Q: What does DFT (r2SCAN) give for ThOsAlH2 [P63/mmc]?
A: The total magnetic moment per atom is 0.00 Bohr magnetons per atom.

Task: estimate the DFT (r2SCAN) result for La2WO6 [P212121].
Answer: total magnetic moment per atom 0.00 Bohr magnetons per atom

Task: estimate the hybrid DFT (HSE06) result for tetragonal perovskite potassium niobate.
Answer: total magnetic moment per atom 0.00 Bohr magnetons per atom

Q: What does DFT (r2SCAN) give for β-VO(PO4) [Pnma]?
A: The total magnetic moment per atom is 0.00 Bohr magnetons per atom.

Task: estimate the r2SCAN+rVV10 result for PdAuSe4 [P2/m].
Answer: total magnetic moment per atom 0.00 Bohr magnetons per atom

Task: estimate the optB86b-vdW result for In5P8S5 [C2].
Answer: total magnetic moment per atom 0.00 Bohr magnetons per atom

Q: What does DFT (r2SCAN) give for Zr4Fe6RuAl [P-3m1]?
A: The total magnetic moment per atom is 0.00 Bohr magnetons per atom.

Q: What does vdW-DF-cx give for BeGe3N3F5 [P-31m]?
A: The total magnetic moment per atom is 0.00 Bohr magnetons per atom.

Q: What does DFT (r2SCAN) give for Ta8C7 [P-3m1]?
A: The total magnetic moment per atom is 0.00 Bohr magnetons per atom.

Q: What does r2SCAN+rVV10 give for LaTa3W2MoS12 [P21/m]?
A: The total magnetic moment per atom is 0.00 Bohr magnetons per atom.

Q: What does r2SCAN+rVV10 give for Ba12Ga3AlTe2O24 [Pm]?
A: The total magnetic moment per atom is 0.00 Bohr magnetons per atom.

Task: estimate the r2SCAN+U+rVV10 result for Ni4(NO2)(NO3)7 [P1].
Answer: total magnetic moment per atom 0.00 Bohr magnetons per atom

Task: estimate the DFT (r2SCAN) result for Ti3TaRu3Cu2 [I4mm].
Answer: total magnetic moment per atom 0.00 Bohr magnetons per atom

Task: estimate the r2SCAN+U result for LiMg4AlV4O10 [P-1].
Answer: total magnetic moment per atom 0.00 Bohr magnetons per atom

Task: estimate the DFT (r2SCAN) result for Li3Ta3B8 [R-3m].
Answer: total magnetic moment per atom 0.00 Bohr magnetons per atom

Task: estimate the DFT (r2SCAN) result for Li2ScZrPd2 [P4mm] (remark: the magnetic order is undecided).
Answer: total magnetic moment per atom 0.00 Bohr magnetons per atom